r2SCAN+rVV10 run on initially bare GaN(10-10), after adsorbing 18.3 H per nm², 0.99 nm² cell (remark: a rebuilt layer, which a real surface needn't reach) finished: average Bader charge, before surface modification, on surface Ga atoms that receive 1 added H = 1.55 e, average Bader charge on surface Ga atoms with 1 added H, after surface modification = 1.52 e, initial mean bond distance to back-bonded N neighbours, intact bonds, for surface Ga that takes up 1 added H = 1.867 angstrom, average backbond length to N after the modification for surface Ga bound to 1 of the added H (intact backbonds only) = 1.960 angstrom
r2SCAN+rVV10 run on AlN(0001), with OH on three in four of the top Al atoms and H2O on the rest, after adsorbing 2.0 HF per nm², 1.00 nm² cell (remark: a rebuilt layer, which a real surface needn't reach; the polar slab has an unscreened field; the starting surface has a lower form) finished: average Bader charge, before surface modification, on surface Al atoms that receive 1 added F = 2.52 e, average Bader charge on surface Al atoms with 1 added F, after surface modification = 2.53 e, initial mean bond distance to back-bonded N neighbours, intact bonds, for surface Al that takes up 1 added F = 1.874 angstrom, average backbond length to N after the modification for surface Al bound to 1 of the added F (intact backbonds only) = 1.888 angstrom
r2SCAN+rVV10 run on F/Ag(100) with 6.0 F atoms nm⁻² adsorbed on the originally clean surface, surface area of 1.33 nm² per cell finished: average Bader charge, before surface modification, on surface Ag atoms that receive 2 added F = -0.02 e, average Bader charge on surface Ag atoms with 2 added F, after surface modification = 0.32 e, d_bb(Ag–Ag), mean over intact back bonds, before modification, surface Ag bonded to 2 added F = 2.870 angstrom, average length of the unbroken Ag–Ag back bonds after surface modification, for surface Ag atoms with 2 added F attached = 2.879 angstrom
r2SCAN+rVV10 run on initially unpassivated, dimerized silicon (100) in the buckled p(2×2) structure, after adsorbing 13.5 nitrogen atoms per nm², surface area of 1.18 nm² per cell (remark: a rebuilt layer, which a real surface needn't reach) finished: average Bader charge, before surface modification, on surface Si atoms that receive 1 added N = 0.00 e, average Bader charge on surface Si atoms with 1 added N, after surface modification = 0.74 e, d_bb(Si–Si), mean over intact back bonds, before modification, surface Si bonded to 1 added N = 2.363 angstrom, average length of the unbroken Si–Si back bonds after surface modification, for surface Si atoms with 1 added N attached = 2.562 angstrom
r2SCAN+rVV10 run on O/Ir(100) with 27.2 O atoms nm⁻² adsorbed on the originally clean surface, surface area of 1.18 nm² per cell (remark: a rebuilt layer, which a real surface needn't reach) finished: mean Bader charge on the unmodified surface, lifted Ir bonded to 4 added O = -0.06 e, ⟨q_Bader⟩ after modification, lifted surface Ir bonded to 4 added O = 1.47 e, pre-modification mean bond distance of intact back bonds to Ir for lifted surface Ir coordinated by 4 added O = 2.711 angstrom, post-modification mean bond distance of intact back bonds to Ir for lifted surface Ir coordinated by 4 added O = 2.687 angstrom
r2SCAN+rVV10 run on bixbyite-type Y2O3(111) with 6.2 HBr per nm² adsorbed on the clean surface, surface area of 1.94 nm² per cell (remark: a rebuilt layer, which a real surface needn't reach) finished: mean Bader charge on the unmodified surface, lifted O bonded to 2 added H = -1.48 e, ⟨q_Bader⟩ after modification, lifted surface O bonded to 2 added H = -1.22 e
r2SCAN+rVV10 run on SiO2(0001) α-quartz slab, initially clean with siloxane termination, following replacement of oxygen by fluorine (3.5 O nm⁻², 2 F for each), surface area of 1.44 nm² per cell (remark: a rebuilt layer, which a real surface needn't reach) finished: mean Bader charge on the unmodified surface, lifted Si bonded to 1 added F = 3.35 e, ⟨q_Bader⟩ after modification, lifted surface Si bonded to 1 added F = 3.36 e, mean d(Si–O) of intact back bonds before modification (lifted surface Si bearing 1 added F) = 1.606 angstrom, mean d(Si–O) of intact back bonds after modification (lifted surface Si bearing 1 added F) = 1.625 angstrom
r2SCAN+rVV10 run on β-Si3N4(10-10) after adsorption of 1.5 hydrogen atoms per nm² on the clean surface, surface area of 1.32 nm² per cell finished: average Bader charge, before surface modification, on surface Si atoms that receive 1 added H = 3.12 e, average Bader charge on surface Si atoms with 1 added H, after surface modification = 3.13 e, initial mean bond distance to back-bonded N neighbours, intact bonds, for surface Si that takes up 1 added H = 1.644 angstrom, average backbond length to N after the modification for surface Si bound to 1 of the added H (intact backbonds only) = 1.731 angstrom
r2SCAN+rVV10 run on hexagonal La2O3(0001), initially bare, with 0.8 O per nm² each replaced by 2 F, surface area of 1.20 nm² per cell finished: average Bader charge, before surface modification, on surface La atoms that receive 1 added F = 2.09 e, average Bader charge on surface La atoms with 1 added F, after surface modification = 2.11 e, initial mean bond distance to back-bonded O neighbours, intact bonds, for surface La that takes up 1 added F = 2.552 angstrom, average backbond length to O after the modification for surface La bound to 1 of the added F (intact backbonds only) = 2.550 angstrom
r2SCAN+rVV10 run on initially bare InP(110), after adsorbing 1.4 I per nm², 1.47 nm² cell finished: average Bader charge, before surface modification, on surface P atoms that receive 1 added I = -0.82 e, average Bader charge on surface P atoms with 1 added I, after surface modification = -0.55 e, initial mean bond distance to back-bonded In neighbours, intact bonds, for surface P that takes up 1 added I = 2.528 angstrom, average backbond length to In after the modification for surface P bound to 1 of the added I (intact backbonds only) = 2.598 angstrom
r2SCAN+rVV10 run on Br/Nb(110) with 13.0 Br atoms nm⁻² adsorbed on the originally clean surface, surface area of 0.92 nm² per cell (remark: a rebuilt layer, which a real surface needn't reach) finished: average Bader charge, before surface modification, on surface Nb atoms that receive 2 added Br = -0.10 e, average Bader charge on surface Nb atoms with 2 added Br, after surface modification = 0.39 e, d_bb(Nb–Nb), mean over intact back bonds, before modification, surface Nb bonded to 2 added Br = 2.825 angstrom, average length of the unbroken Nb–Nb back bonds after surface modification, for surface Nb atoms with 2 added Br attached = 2.849 angstrom